When Ti2NbZn3 [P4/mmm] is calculated with SevenNet-0 (machine-learned potential), the lowest optical phonon at the zone centre (negative if imaginary) is 87.64 cm⁻¹. When CaZn3Al intermetallic [I4mm] is calculated with PET-OMat-S (machine-learned potential), the lowest optical phonon at the zone centre (negative if imaginary) is 60.33 cm⁻¹. We ran PBEsol on Ti2Ge5C7 [R3m] (ε_biax = +1.2% in the (0001) plane) and found that its lowest optical phonon at the zone centre (negative if imaginary) is 55.10 cm⁻¹, its mean electronic relative permittivity is 11.12 and its long-wavelength refractive index (mean over directions) is 3.335. When the zinc nickel gold nitride ZnNi2AuN [P4/mmm] (in the unit cell of MgNi2AuN) is calculated with r²SCAN, the lowest optical phonon at the zone centre (negative if imaginary) is 43.10 cm⁻¹. We ran PBEsol on Ga3AlN3As [Pm] (-1.2% biaxial strain in the (001) plane) and found that its lowest optical phonon at the zone centre (negative if imaginary) is 56.26 cm⁻¹. When ordered Al0.5Ga0.5P0.25As0.75 [Pmm2] is calculated with PET-OMAD-S (machine-learned potential), the lowest optical phonon at the zone centre (negative if imaginary) is 63.16 cm⁻¹. We ran r²SCAN on ordered In0.25Al0.75P [Pmm2] and found that its lowest optical phonon at the zone centre (negative if imaginary) is 85.15 cm⁻¹, its mean electronic relative permittivity is 7.829 and its long-wavelength refractive index (mean over directions) is 2.798. When dimagnesium titanate [C2/m] is calculated with r²SCAN, the lowest optical phonon at the zone centre (negative if imaginary) is -180.8 cm⁻¹, the mean electronic relative permittivity is 3.854 and the long-wavelength refractive index (mean over directions) is 1.963. In the lab, Mg2TiO4 (cubic, Fd-3m) shows a refractive index of 1.959 (at 589 nm).